Calculations on Pd₈Tl in I4/mmm, tetragonal with r2SCAN yield a density of states within about 0.2 eV of the Fermi level of 1.167 states/eV per atom.
With r2SCAN, we obtain for Pb2SnNbO6 in P4/mmm a density of states within about 0.2 eV of the Fermi level of 0.426 states/eV per atom.
With PBEsol, we obtain for IrPt2PdSi4 in Pm a density of states within about 0.2 eV of the Fermi level of 0.236 states/eV per atom.
Calculations on TaMoRuRh₅ in Pmm2, orthorhombic with r2SCAN yield a density of states within about 0.2 eV of the Fermi level of 0.512 states/eV per atom.
With rSCAN, we obtain for Ni3Mo2Al in P4/mmm a density of states within about 0.2 eV of the Fermi level of 0.800 states/eV per atom.
Calculations on RuNb₃CrN₅ in Imm2, orthorhombic with PBEsol yield a density of states within about 0.2 eV of the Fermi level of 0.466 states/eV per atom, a spin polarisation near the Fermi level of 20.78 % and a largest spin moment on one atom of 2.466 μB.
With PBEsol, we obtain for Zr₂Nb₃Cr in R3̄m, rhombohedral a density of states within about 0.2 eV of the Fermi level of 1.539 states/eV per atom.
Calculations on NbSn₂Te₃SSe₂ in Cm, monoclinic with r2SCAN yield a density of states within about 0.2 eV of the Fermi level of 0.234 states/eV per atom.
With LDA (VWN), we obtain for PrScSb in I4/mmm, tetragonal a density of states within about 0.2 eV of the Fermi level of 5.140 states/eV per atom, a spin polarisation near the Fermi level of 73.82 % and a largest spin moment on one atom of 2.364 μB.
With r2SCAN+rVV10, we obtain for NbS2 in R-3m a density of states within about 0.2 eV of the Fermi level of 0.618 states/eV per atom and a mean Fermi velocity of 4.360 10⁵ m/s.
Calculations on ScZr2Rh4Zn in R-3m (+3% biaxial strain in the (11-20) plane, other dimensions held) with PBEsol yield a density of states within about 0.2 eV of the Fermi level of 0.649 states/eV per atom, an energy relative to the unstrained cell of 31.10 meV/atom and a mean in-plane stress, positive in tension of 9.858 GPa.
Calculations on LiScNbCoCu2Al3 in Pm with r2SCAN yield a density of states within about 0.2 eV of the Fermi level of 0.699 states/eV per atom, a shear modulus (Hill average) of 46.21 GPa, a Young's modulus (Hill average) of 120.9 GPa, a Poisson's ratio (Hill average) of 0.308, a longitudinal speed of sound in a polycrystal of 5.755 km/s and a transverse speed of sound in a polycrystal of 3.029 km/s.
Calculations on ZrSnSe₂Te₂ in P3̄m1, trigonal (+3% (0001) biaxial strain) with v2-sregTM yield a density of states within about 0.2 eV of the Fermi level of 0.210 states/eV per atom.
With SOGGA, we obtain for NbW₂Mo₄ in C2/m, monoclinic (external pressure of 16 GPa) a density of states within about 0.2 eV of the Fermi level of 0.476 states/eV per atom.
Calculations on AuAl₈ in I4/mmm, tetragonal with HSE06 yield a density of states within about 0.2 eV of the Fermi level of 0.273 states/eV per atom.
With r2SCAN+rVV10, we obtain for HfZrTaS₆ in P3m1, trigonal (external pressure of 1 GPa) a density of states within about 0.2 eV of the Fermi level of 0.288 states/eV per atom.